Calculated properties

r²SCAN gives the (100) surface of Cu2SiTe3 (Pnnm) a γ_surf of 0.23 J m⁻².
r2SCAN+U predicts that a (0 1 0) slab of Hg2WO4 (#15) has a γ_surf of 0.23 J m⁻².
r²SCAN gives a (1 1 0) slab of YTa2O5N (#7) a γ_surf of 1.53 J m⁻².
r²SCAN gives the (30-31) surface of MnCo3 (P63/mmc) (remark: perhaps lowered by a distortion) a γ_surf of 1.17 J m⁻².
r²SCAN predicts that a (0 1 0) slab of CsTa3O8 (#63) has a γ_surf of 0.28 J m⁻².
r2SCAN+rVV10 gives a (1 1 1) slab of Nb5GeSb2 (#140) a γ_surf of 1.92 J m⁻².
r2SCAN+rVV10 gives a (4 0 -1) slab of PtSiS3 (#12) a γ_surf of 0.18 J m⁻².
r²SCAN predicts that a (1 1 1) slab of LuZrPd6 (#225) has a γ_surf of 1.77 J m⁻².
r²SCAN gives a (1 0 2) slab of La13Bi11O24Se12 (#38) (remark: may be polar) a γ_surf of 0.89 J m⁻².
r²SCAN gives a (2 1 0) slab of PaTa2B3O12 (#2) a γ_surf of 0.70 J m⁻².
r²SCAN gives the (112) surface of Mg2SbN3 (Imm2) (remark: may be polar) a γ_surf of 1.78 J m⁻².
r²SCAN predicts that a (1 2 1) slab of In4GaN5 (#82) (remark: may be polar) has a γ_surf of 2.23 J m⁻².